With r²SCAN, we obtain for Re_Ir substitutional defect in amorphous Ir45Ta55 (mean value over the sites sampled) (remark: this method missed its lab check; a learned potential made the glass; only 2 sites gave a value; sites were chosen for an easy hop of the host's atom) a vacancy-assisted diffusion activation energy measured from the Ir self-diffusion value (difference of migration barriers, less the binding to the vacancy) of 0.00 eV. Calculations on Pt_Ir substitutional defect in amorphous Ir45Ta55 (mean value over the sites sampled) with r²SCAN (remark: this method missed its lab check; a learned potential made the glass; only 2 sites gave a value; sites were chosen for an easy hop of the host's atom) yield a vacancy-assisted diffusion activation energy measured from the Ir self-diffusion value (difference of migration barriers, less the binding to the vacancy) of -0.16 eV.